Computed values

Calculations on the initial uptake of trimethylaluminium after the inhibitor acetic acid (100 Pa; a layer with a one-molecule gap in each cell wherever it stays) on bare W(110) surface relative to amorphous SiO₂ with 4.1 OH nm⁻² (p_precursor = 10 Pa) with transition-state theory on optB88-vdW//r2SCAN+rVV10 (no better than guessing on published processes) (remark: r2SCAN+rVV10 missed its lab check on sticking probabilities; first steps on ideal surfaces, not a film's selectivity; one patch of a glass that a learned potential made; the slab has a lower form; this approach missed its lab check on selectivity; uptake on SiO2 may be too low; uptake on W(110) is rough) yield a log10 of the uptake rate on W(110) over that on SiO2 (150 °C) of -13.2.